Crystal & Space group & Functional & Remark & E$_f$ [eV per atom] \\
\hline
Li16Nb2P8O & R-3 & MACE-MPA-0 (machine-learned potential) & - & -0.83 \\
ZrVZn & Imma & LDA & doubtful: it includes the strain energy of another functional's geometry & -0.09 \\